First-principles data

binary-encounter-Bethe (BEB) theory on Hartree-Fock orbitals with an ωB97M-V threshold run on gaseous In(allyl)Me2, name: (allyl)dimethylindium (remark: not checked against measurements) finished: total electron-impact ionization cross section at 70 eV = 17.7 Å², total electron-impact ionization cross section at 100 eV = 17.2 Å², total electron-impact ionization cross section at 200 eV = 13.7 Å², total electron-impact ionization cross section at 500 eV = 8.14 Å², total electron-impact ionization cross section at 1000 eV = 4.97 Å²
binary-encounter-Bethe (BEB) theory on Hartree-Fock orbitals with an ωB97M-V threshold run on gaseous MoH3, name: molybdenum trihydride (remark: not checked against measurements; Hartree-Fock's electronic state may differ from DFT's) finished: total electron-impact ionization cross section at 70 eV = 6.80 Å², total electron-impact ionization cross section at 100 eV = 6.46 Å², total electron-impact ionization cross section at 200 eV = 5.01 Å², total electron-impact ionization cross section at 500 eV = 2.91 Å², total electron-impact ionization cross section at 1000 eV = 1.75 Å²